Computed values

crystal & space group & system & functional & density of states N(E) averaged over approximately EF ± 0.2 eV [states/eV per atom] \\
\hline
Cu2 Hf1 Ti3(110) slab & P4mm & 6.3 Å film & vdW-DF3-opt1 & 1.596 \\